{"formula": "uncovered (111) face of rhodium", "case": "surface Rh atom (bonded to 9 Rh, and to F of the adsorbate; level with the adsorbate-free surface's top heavy atom; one of 7 alike) beside the adsorbed product of the step MoF6 → MoF5* + F*, 1.01 nm⁻² coverage", "xc": "PBEsol ΔSCF on r2SCAN+rVV10 geometries", "remark": "its lab check passed, but had no case like this; the product may have lower forms", "Rh 3d5/2 BE (vs. EF, one-point calibration to experiment) [eV]": 306.87, "ΔEB(Rh 3d5/2) relative to the substrate line [eV]": -0.35}